Computed values

optB88-vdW//r2SCAN+rVV10 run on clean TiN(100), reaction Ru(tmm)(CO)3 → Ru(tmm)(CO)2* + CO* (Ru(tmm)(CO)3 = tricarbonyl(trimethylenemethane)ruthenium) at a full inhibitor layer of benzoic acid (bound by PhCOOH → C7H5O2* + ½ H2; 5.6 per nm²), less one molecule per cell,, 1.78 nm² cell (remark: not checked against measurements; from a constrained structure, not a true saddle; other bonds change too) finished: TS energy relative to separated reactants = 3.82 eV, ΔE‡ (from the adsorbed state) = 4.34 eV, transition-state destabilization by the inhibitor (positive if raised), inhibited minus uninhibited surface at their respective best sites = 4.40 eV
r2SCAN+rVV10 run on clean copper (111) surface, reaction Mn(iPr-amd)2 → C16H33MnN4* + H* (by C-H scission; Mn(iPr-amd)2 = bis(N,N'-diisopropylacetamidinato)manganese), 1.48 nm² cell (remark: this method missed its lab check on barriers; crowded by its periodic images) finished: TS energy relative to separated reactants = -1.38 eV
r2SCAN+rVV10 run on bare Ru(0001), reaction TiBr4 → TiBr3* + Br* at a full inhibitor layer of (dimethylamino)trimethylsilane (bound by SiMe3(NMe2) → SiC5H14N* + ½ H2; 1.9 per nm²), 1.57 nm² cell (remark: not checked against measurements; the inhibitors move aside, over an unknown barrier; the top may be a constrained point on the way into the layer) finished: TS energy relative to separated reactants = -0.80 eV, transition-state destabilization by the inhibitor (positive if raised), inhibited minus uninhibited surface at their respective best sites = 3.54 eV
r2SCAN+rVV10 run on clean tungsten (110) surface, reaction Hf(NMe2)4 → C8H23HfN4* + H* (by C-H scission; Hf(NMe2)4 = tetrakis(dimethylamido)hafnium) at a full inhibitor layer of FC6H4NH2 (bound by FC6H4NH2 → C6H5NF* + ½ H2; 2.7 per nm²), 1.48 nm² cell (remark: not checked against measurements; other bonds change too) finished: TS energy relative to separated reactants = -1.61 eV, transition-state destabilization by the inhibitor (positive if raised), inhibited minus uninhibited surface at their respective best sites = 2.01 eV
r2SCAN+rVV10 run on amorphous HfO2 surface bearing 6.7 OH groups per nm², reaction [C8H17S]* + Hf(NMe2)4 → NMe2* + [C8H17S]Hf(NMe2)3 (Hf(NMe2)4 = tetrakis(dimethylamido)hafnium) at a full inhibitor layer of 1-octanethiol (bound by OctSH + OH* → C8H17S* + H2O; 4.2 per nm²), 1.19 nm² cell (remark: not checked against measurements; a higher saddle may lie on the way; from a constrained structure, not a true saddle; one patch of a glass that a learned potential made) finished: TS energy relative to separated reactants = 1.95 eV, ΔE‡ (from the adsorbed state) = 2.62 eV
optB88-vdW//r2SCAN+rVV10 run on amorphous SiO2 surface bearing 4.1 OH groups per nm², reaction O-H* + Ru(EtCp)2 → O-Ru(EtCp)* + EtCpH (Ru(EtCp)2 = bis(ethylcyclopentadienyl)ruthenium) at a full inhibitor layer of benzoic acid (bound by PhCOOH + OH* → C7H5O2* + H2O; 3.4 per nm²), less one molecule per cell,, 1.45 nm² cell (remark: not checked against measurements; one patch of a glass that a learned potential made; the slab has a lower form) finished: TS energy relative to separated reactants = 2.14 eV, ΔE‡ (from the adsorbed state) = 3.74 eV, adsorbed-product state energy with respect to the isolated reactants = 1.47 eV, ΔE_rxn (separated reactants → separated products) = 2.02 eV